First-principles data

HSE gives the titanium interstitial in monoclinic HfO2 (space group #14) (spin state with total moment 1 μB for defect charge +3 and 0 μB for defect charge +2) (remark: the spin is unsure; the host also self-traps holes; such energies were too low in their lab check) a vertical emission energy if radiative (hole capture at charge +2) of 2.27 eV and a vertical photoionization energy (hole release from charge +3) of 4.17 eV.
HISS predicts that P on O's site in α-Al2O3 (space group R-3c) (net spin 0 μB at charge +7 and 1 μB at charge +6) (remark: it has rearranged away from the named sites; one charge is never the lowest (negative U); the same atoms are lower as another defect; an unsure charge correction; such values missed their lab check) has a vertical emission energy if radiative (electron capture at charge +7) of 3.56 eV, a vertical photoionization energy (electron release from charge +6) of 7.30 eV, a vertical emission energy if radiative (hole capture at charge +6) of 2.15 eV and a vertical photoionization energy (hole release from charge +7) of 5.88 eV.
HSE gives substitutional calcium on the silicon site in 4H-SiC (at the k site of Si, total magnetic moment 1 μ_B for q = -1 and 0 μ_B for q = -2) (remark: such energies were too low in their lab check) a vertical emission energy if radiative (electron capture at charge -1) of 1.13 eV, a vertical photoionization energy (electron release from charge -2) of 1.99 eV, a vertical emission energy if radiative (hole capture at charge -2) of 1.15 eV and a vertical photoionization energy (hole release from charge -1) of 2.01 eV.
HISS gives substitutional copper on the indium site in c-In2O3 (In site, CN = 6 (O), d_avg = 2.18 Å, M = 3 μB (q = +1), 2 μB (q = 0)) (remark: the spin is unsure; such values missed their lab check) a vertical emission energy if radiative (electron capture at charge +1) of 1.51 eV.